## Na3BiSiO4(CO3) [P21/m]
r²SCAN results
C 2p PDOS per atom integrated over occupied states: 1.4
occupied C 2p band center relative to the valence band maximum: -6.57 eV
O 2p PDOS per atom integrated over occupied states: 5.0
occupied O 2p band center relative to the valence band maximum: -3.26 eV

## Ge2SeS [Pmc21]
r²SCAN+rVV10 results
⟨q_Bader⟩(Ge): 0.77 e
⟨q_Bader⟩(Se): -0.68 e
⟨q_Bader⟩(S): -0.86 e

## FeTiWO6 [P42nm]
r²SCAN+U results
principal EFG component Vzz at the Fe site: 16.7 ×10²¹ V/m²
Fe quadrupolar asymmetry parameter ηQ: 0.34
principal EFG component Vzz at the Ti site: -0.81 ×10²¹ V/m²
Ti quadrupolar asymmetry parameter ηQ: 0.19
magnitude of e²qQ/h at the Ti site: 4.81 MHz
max. NQR freq. (Ti): 1.03 MHz

## Zr3C2N [I4/mmm]
r²SCAN results
modulus of elasticity in shear: 184 GPa
modulus of elasticity: 441 GPa
Poisson's ratio: 0.20
density ρ: 6.77 g cm⁻³
modulus of hydrostatic compression: 243 GPa
A^U: 0.02